Simulation summary

At the HSE06 on r2SCAN geometries level, a Ga atom (bonded to 4 O; 3.91 Å from the defect) (the higher in coupling of 2 such) at an O vacancy (charge 0; the missing O was bonded to 2 Ga and 1 Zn; nearest metals Ga at 1.6 Å, Ga at 1.6 Å, Zn at 2.0 Å, Zn at 3.8 Å and In at 3.8 Å) in InGaZnO<sub>4</sub> (amorphous) (remark: such values missed their lab check; a learned potential made the glass) shows a C_Q(⁷¹Ga) of 12.1 MHz.

At the r2SCAN level, a Ga atom (bonded to 5 O; 3.91 Å from the defect) at an O vacancy holding two H (charge +2; as one H on metal and a hydroxyl; the missing O was bonded to 2 In, 1 Ga and 1 Zn; nearest metals Ga at 1.7 Å, In at 2.2 Å, Zn at 2.6 Å, In at 2.7 Å and Ga at 3.7 Å) in amorphous InGaZnO_x (In/Ga/Zn molar ratio 1/3/2) (remark: such values missed their lab check; a learned potential made the glass) shows a C_Q(⁷¹Ga) of -12.7 MHz and a quadrupole asymmetry parameter η of 0.59.

According to r2SCAN, a Ga atom (bonded to 4 O; 2.91 Å from the defect) at interstitial H (charge +1; as a hydroxyl; nearest metals Ga at 2.3 Å, Zn at 2.5 Å, In at 2.6 Å, In at 2.9 Å and Ga at 2.9 Å) in amorphous InGaZnO_x (In/Ga/Zn molar ratio 1/3/6) (remark: such values missed their lab check; a learned potential made the glass) has a C_Q(⁷¹Ga) of -21.8 MHz and a quadrupole asymmetry parameter η of 0.89.

According to LAK on r2SCAN geometries, a Ga atom (bonded to 4 O; 3.20 Å from the defect) at interstitial H (charge +1; as a hydroxyl; nearest metals Ga at 2.3 Å, Ga at 2.3 Å, Ga at 2.8 Å, Ga at 2.8 Å and Ga at 3.2 Å) in Ga<sub>2</sub>O<sub>3</sub> (amorphous) (remark: such values missed their lab check; a learned potential made the glass) has a C_Q(⁷¹Ga) of 10.5 MHz.

According to HSE06 on r2SCAN geometries, a Ga atom (bonded to 5 O; 3.75 Å from the defect) at an O vacancy (charge 0; the missing O was bonded to 1 In and 2 Ga; nearest metals In at 1.6 Å, Ga at 1.7 Å, Ga at 2.1 Å, Ga at 3.5 Å and Ga at 3.7 Å) in amorphous InGaZnO_x (In/Ga/Zn molar ratio 1/2/1) (remark: such values missed their lab check; a learned potential made the glass) has a C_Q(⁷¹Ga) of 15.4 MHz.

At the HSE06 on r2SCAN geometries level, a Ga atom (bonded to 4 O; 3.41 Å from the defect) at an O vacancy (charge 0; the missing O was bonded to 1 In and 2 Ga; nearest metals Ga at 1.5 Å, Ga at 1.6 Å, In at 2.3 Å, Zn at 3.1 Å and Ga at 3.4 Å) in amorphous InGaZnO_x (In/Ga/Zn molar ratio 1/1/2) (remark: such values missed their lab check; a learned potential made the glass) shows a C_Q(⁷¹Ga) of -4.3 MHz.

According to r2SCAN, a Ga atom (bonded to 5 O; to 6 O without the defect; 3.67 Å from the defect) at an O vacancy holding two H (charge 0; as two H on metals; the missing O was bonded to 3 In and 1 Zn; nearest metals In at 1.9 Å, In at 2.5 Å, In at 2.5 Å, Zn at 2.6 Å and In at 3.6 Å) in amorphous In-Ga-Zn oxide (In:Ga:Zn = 5:1:3) (remark: such values missed their lab check; a learned potential made the glass; the sign means little, as η is near 1) has a C_Q(⁷¹Ga) of -17.1 MHz and a quadrupole asymmetry parameter η of 0.94.

At the r2SCAN level, a Ga atom (bonded to 4 O; 3.18 Å from the defect) at interstitial H (charge -1; as a hydroxyl; nearest metals In at 2.6 Å, In at 2.7 Å, Ga at 2.9 Å, Ga at 3.0 Å and Ga at 3.2 Å) in amorphous InGaO_x (In/Ga = 1/2) (remark: such values missed their lab check; a learned potential made the glass; metals trap two of the electrons, and in HSE06 such forms are almost never as stable as charge +1; includes a lasting rearrangement of the glass) shows a C_Q(⁷¹Ga) of 14.7 MHz and a quadrupole asymmetry parameter η of 0.76.

At the LAK on r2SCAN geometries level, a Ga atom (bonded to 4 O at 1.83 to 1.92 Å) in amorphous In-Ga-Zn oxide (In:Ga:Zn = 2:2:1) (defect-free, quenched sample 3) (remark: such values missed their lab check; a learned potential made the glass) shows a C_Q(⁷¹Ga) of 22.9 MHz.

According to HSE06 on r2SCAN geometries, a Ga atom (bonded to 4 O; 2.70 Å from the defect) at an O vacancy (charge +2; the missing O was bonded to 1 In and 2 Ga; nearest metals In at 2.0 Å, Ga at 2.6 Å, Ga at 2.7 Å, Zn at 3.1 Å and Zn at 3.3 Å) in amorphous InGaZnO_x (In/Ga/Zn molar ratio 2/1/1) (remark: such values missed their lab check; a learned potential made the glass) has a C_Q(⁷¹Ga) of 16.3 MHz.

According to LAK on r2SCAN geometries, a Ga atom (bonded to 5 O; 3.87 Å from the defect) at an O vacancy holding one H (charge -1; as H on metal; the missing O was bonded to 2 Ga and 2 Zn; nearest metals Ga at 1.1 Å, Ga at 1.7 Å, Zn at 2.5 Å, Ga at 3.2 Å and Zn at 3.4 Å) in amorphous GaZnO_x (Ga/Zn = 2/1) (remark: such values missed their lab check; a learned potential made the glass; metals trap two of the electrons, and in HSE06 such forms are almost never as stable as charge +1; includes a lasting rearrangement of the glass; the sign means little, as η is near 1) has a C_Q(⁷¹Ga) of 4.7 MHz.

At the r2SCAN level, a Ga atom (bonded to 4 O at 1.80 to 1.86 Å) in amorphous InGaZnO_x (In/Ga/Zn molar ratio 1/4/1) (defect-free, quenched sample 1) (remark: such values missed their lab check; a learned potential made the glass) shows a C_Q(⁷¹Ga) of 11.5 MHz and a quadrupole asymmetry parameter η of 0.73.

According to HSE06 on r2SCAN geometries, a Ga atom (bonded to 4 O; 2.28 Å from the defect) at interstitial H (charge -1; as a hydroxyl; nearest metals Ga at 2.3 Å, Ga at 2.5 Å, Ga at 2.6 Å, Zn at 3.1 Å and Zn at 3.1 Å) in amorphous GaZnO_x (Ga/Zn = 1/2) (remark: such values missed their lab check; a learned potential made the glass; metals trap two of the electrons, and in HSE06 such forms are almost never as stable as charge +1) has a C_Q(⁷¹Ga) of -14.3 MHz.

According to HSE06 on r2SCAN geometries, a Ga atom (bonded to 4 O; 3.65 Å from the defect) at an O vacancy holding two H (charge 0; as two H on metals; the missing O was bonded to 2 In and 1 Ga; nearest metals Ga at 1.9 Å, In at 2.1 Å, In at 2.2 Å, Ga at 3.6 Å and In at 3.7 Å) in amorphous InGaO_x (In/Ga = 1/1) (remark: such values missed their lab check; a learned potential made the glass) has a C_Q(⁷¹Ga) of -18.9 MHz.

At the LAK on r2SCAN geometries level, a Ga atom (bonded to 5 O; 3.93 Å from the defect) at an O vacancy holding two H (charge 0; as two H on metals; the missing O was bonded to 3 Ga; nearest metals Ga at 1.6 Å, Ga at 2.0 Å, Ga at 2.1 Å, Ga at 3.5 Å and Ga at 3.5 Å) in amorphous Ga-Zn oxide (Ga:Zn = 5:1) (remark: such values missed their lab check; a learned potential made the glass; the sign means little, as η is near 1) shows a C_Q(⁷¹Ga) of -15.1 MHz.

According to r2SCAN, a Ga atom (bonded to 4 O; 3.46 Å from the defect) at an O vacancy holding one H (charge +1; as H on metal; the missing O was bonded to 3 In; nearest metals In at 2.0 Å, In at 2.0 Å, In at 2.2 Å, Ga at 3.5 Å and Zn at 3.7 Å) in amorphous In-Ga-Zn oxide (In:Ga:Zn = 3:1:2) (remark: such values missed their lab check; a learned potential made the glass) has a C_Q(⁷¹Ga) of -12.5 MHz and a quadrupole asymmetry parameter η of 0.68.